Crystal  Symmetry  Case  experiment  Method  Calculated band gap [eV]
tetragonal scheelite bismuth orthovanadate  #88  biaxially strained by -2% in the (001) plane  -  PBEsol  2.1
MgCdZnSe$_3$  #8  -  -  HSEsol  2.2
TiRhCu  C2/c  +1.5% biaxial strain in the (010) plane  -  r2SCAN+D3(BJ)-ATM  0.0
BaZn$_2$Al$_3$  #191  -  -  HSE06  0.0
rhombohedral ScRb2KCl6  R-3  -  -  revM11  11.0
Ag$_2$Al$_2$SeS$_3$  #5  -  -  HSE06  2.9
Sr$_3$Zn  #123  -  -  N12-SX  0.0
CuPbAsO$_4$  #2  biaxially strained by -0.75% in the (001) plane  -  DD-r2SCANH  4.1
La2Y2O4TeSe  Amm2  +1% biaxial strain in the (001) plane  -  LC-ωPBE  7.3
Mg3Zn2O5  R-3m  at 2 GPa  -  GW (G0W0@r2SCAN)  5.4
Mg4TeSe3  Pm-3m  +1% biaxial strain in the (111) plane  -  PBEsol  1.1
rock-salt ZrN  Fm-3m  +3% uniaxial strain along [111]  unstrained ZrN (NaCl type, Fm-3m): band gap 0 eV (a metal, no gap)  HSE06  0.0
Ru$_2$Si  #189  -  -  revTPSS  0.0
Ag$_2$Au$_2$SnPbO$_4$  #5  +1% (001) biaxial strain, out-of-plane dimension fixed  -  DD-r2SCANH  1.8
CsTl$_2$TaO$_4$  #8  -  -  LDA  3.1
TiCu$_2$Al  #216  -  -  HSE06  0.0
Pt$_3$Si$_2$  #164  -  -  HSE06  0.0
ThSi2-type yttrium disilicide  -  +3% strain along the [100] axis, no transverse cell relaxation  unstrained YSi2 (phase not stated): band gap 0 eV (metallic, no gap)  HISS  0.0
TiTaMoAl  #47  -  -  HSE06  0.0
La$_2$Mn$_2$O$_3$Te$_2$  #139  -2.4% (100) biaxial strain, out-of-plane dimension fixed  -  TPSS  0.3
CaAg$_4$Zn$_2$  #139  -  -  r2SCAN+SOC  0.0
GeSSe  #14  -  -  HSE06+D3(BJ)  2.7
tribarium silicate (Ba$_3$SiO$_5$)  #215  -  -  HSE06  4.4
Nb$_2$W$_3$Mo$_4$  #164  biaxially strained by -1% in the (0001) plane  -  HLE17  0.0